| compound | symmetry | system | theory | E$_{vac}$ − E$_{F}$ [eV] |
|---|---|---|---|---|
| Sc2Ni6Si | C2/m | (100) surface, 8.3 Å film | GGA-PBEsol | 4.09 |
| HfAgZn | - | (100) slab, thickness ≈ 8 Å, indices referred to the ordered cell, Cu substituted for the outermost Ag | r²SCAN | 3.83 |